Simulation summary

Ba2SnO3 [P21/c]; r2SCAN; calculated density: 5.77 g/cc; energy relative to the most stable decomposition products: 65 meV atom⁻¹; atomization energy per atom: 5.03 eV atom⁻¹
Ge2Bi5 [P-3m1]; r2SCAN+rVV10; calculated density: 8.40 g/cc; energy relative to the most stable decomposition products: 105 meV atom⁻¹; atomization energy per atom: 2.87 eV atom⁻¹; electronic DOS g(EF): 0.11 per eV per atom